OH-terminated amorphous SiO2 (4.1 OH nm⁻²), reaction O-H* + WF6 → O-WF5* + HF at a full inhibitor layer of bis(dimethylamino)dimethylsilane (bound by SiMe2(NMe2)2 + H* → SiC4H12N* + C2H7N; 2.1 per nm²), supercell area 1.45 nm², p_gas = 10 Pa / transition-state theory on optB88-vdW//r²SCAN+rVV10 (remark: not checked against measurements; one patch of a glass that a learned potential made; the slab has a lower form; with estimated vibrations) / log10(r_net / s⁻¹) per site at 250 °C, competing reactions neglected: -9.1 / log10(r_net / s⁻¹) per site at 400 °C, competing reactions neglected: -7.4 / log10(r_net / s⁻¹) per site at 550 °C, competing reactions neglected: -6.2
amorphous Si3N4 surface with 4.3 NH2 nm⁻² and 4.3 NH nm⁻², reaction [C5H9O2]* + Hf(NMe2)4 → NMe2* + [C5H9O2]Hf(NMe2)3 (Hf(NMe2)4 = tetrakis(dimethylamido)hafnium) at a full inhibitor layer of pivalic acid (bound by tBuCOOH + NH2* → C5H9O2* + NH3; 3.4 per nm²), less one molecule per cell,, supercell area 1.16 nm², p_gas = 10 Pa / transition-state theory on HSE06-D3(BJ)//r²SCAN+rVV10 (remark: not checked against measurements; from a constrained structure, not a true saddle; its edge-sharing tetrahedra may be unusually reactive; one patch of a glass that a learned potential made; the final products' energy is unknown; the slab has a lower form; with estimated vibrations) / log10(r_net / s⁻¹) per site at 150 °C, competing reactions neglected: -43.6 / log10(r_net / s⁻¹) per site at 250 °C, competing reactions neglected: -36.6 / log10(r_net / s⁻¹) per site at 350 °C, competing reactions neglected: -31.8